DFT results

r²SCAN run on orthorhombic In1 Ir2 Rh1 Y3 Zn2 in Amm2, #38 finished: ⟨q_Bader⟩(Y) = 1.70 e, ⟨q_Bader⟩(Rh) = -1.29 e, ⟨q_Bader⟩(Ir) = -1.92 e, ⟨q_Bader⟩(Zn) = -0.04 e, ⟨q_Bader⟩(In) = 0.12 e
r²SCAN run on tetragonal erbium pyrogermanate (Er2Ge2O7) in P4_12_12, #92 finished: ⟨q_Bader⟩(Er) = 2.26 e, ⟨q_Bader⟩(Ge) = 2.48 e, ⟨q_Bader⟩(O) = -1.35 e
r²SCAN run on triclinic Cu8 Mn1 Zn2 in P-1, #2 finished: ⟨q_Bader⟩(Mn) = 0.64 e, ⟨q_Bader⟩(Cu) = -0.13 e, ⟨q_Bader⟩(Zn) = 0.18 e
r²SCAN run on hexagonal Hf1 O9 Ra1 Si3 in P-6c2, #188 finished: ⟨q_Bader⟩(Ra) = 1.74 e, ⟨q_Bader⟩(Hf) = 2.81 e, ⟨q_Bader⟩(Si) = 3.33 e, ⟨q_Bader⟩(O) = -1.62 e
r²SCAN run on cubic Cu1 Ru1 Sc1 Zr1 in F-43m, #216 finished: ⟨q_Bader⟩(Sc) = 1.52 e, ⟨q_Bader⟩(Zr) = 1.44 e, ⟨q_Bader⟩(Ru) = -1.99 e, ⟨q_Bader⟩(Cu) = -0.97 e
r²SCAN run on tetragonal Cu2 Fe1 In2 Pd1 Zr2 in P-4m2, #115 finished: ⟨q_Bader⟩(Zr) = 1.45 e, ⟨q_Bader⟩(Fe) = -0.56 e, ⟨q_Bader⟩(Pd) = -1.14 e, ⟨q_Bader⟩(Cu) = -0.55 e, ⟨q_Bader⟩(In) = -0.05 e
r²SCAN run on Mg5TaPt6 in Cmmm finished: ⟨q_Bader⟩(Mg) = 1.63 e, ⟨q_Bader⟩(Ta) = 1.70 e, ⟨q_Bader⟩(Pt) = -1.64 e
r²SCAN run on tetragonal Ge1 Ni1 Ta4 in P4/mcc, #124 finished: ⟨q_Bader⟩(Ta) = 0.65 e, ⟨q_Bader⟩(Ni) = -1.38 e, ⟨q_Bader⟩(Ge) = -1.22 e
r²SCAN run on Ba2CaPd2 in Immm finished: ⟨q_Bader⟩(Ba) = 1.01 e, ⟨q_Bader⟩(Ca) = 1.18 e, ⟨q_Bader⟩(Pd) = -1.60 e
r²SCAN+rVV10 run on monoclinic At5 Cl1 Na6 in C2/m, #12 finished: ⟨q_Bader⟩(Na) = 0.86 e, ⟨q_Bader⟩(At) = -0.85 e, ⟨q_Bader⟩(Cl) = -0.92 e
r²SCAN+rVV10 run on triclinic Br5 F1 Hg3 in P-1, #2 finished: ⟨q_Bader⟩(Hg) = 0.81 e, ⟨q_Bader⟩(Br) = -0.35 e, ⟨q_Bader⟩(F) = -0.68 e
r²SCAN run on K2Ti2O5 in C2/m finished: ⟨q_Bader⟩(K) = 0.86 e, ⟨q_Bader⟩(Ti) = 2.24 e, ⟨q_Bader⟩(O) = -1.24 e
r²SCAN run on trigonal Ag2 Al1 La3 in P-3m1, #164 finished: ⟨q_Bader⟩(La) = 1.24 e, ⟨q_Bader⟩(Ag) = -1.21 e, ⟨q_Bader⟩(Al) = -1.30 e
r²SCAN+rVV10 run on monoclinic Ag2 Ga1 In1 Se2 Te2 in C2, #5 finished: ⟨q_Bader⟩(Ag) = 0.24 e, ⟨q_Bader⟩(In) = 0.98 e, ⟨q_Bader⟩(Ga) = 0.90 e, ⟨q_Bader⟩(Te) = -0.45 e, ⟨q_Bader⟩(Se) = -0.73 e
r²SCAN run on cubic Mn4 Nb1 Pt1 in F-43m, #216 finished: ⟨q_Bader⟩(Nb) = 1.07 e, ⟨q_Bader⟩(Mn) = 0.07 e, ⟨q_Bader⟩(Pt) = -1.35 e
r²SCAN run on tetragonal Bi1 Ga2 Sc5 in I4/mcm, #140 finished: ⟨q_Bader⟩(Sc) = 1.30 e, ⟨q_Bader⟩(Ga) = -2.07 e, ⟨q_Bader⟩(Bi) = -2.13 e